Calculations on the reaction Si-H + NH3 → Si-NH2 + H2 of one molecule with one Si-H bond in a-Si:H with 10 at.% H (H<sub>12</sub>Si<sub>108</sub> model) (at one 1.5 Å bond picked for a low transition state, with the attacked Si bonded to H at 1.50, Si at 2.32, Si at 2.36 and Si at 2.37 Å, and the leaving H to 1 Si, in the product) with r²SCAN+rVV10 (remark: a learned potential made the glass) yield a Si–N_mol distance at the attacked Si of 1.74 Å.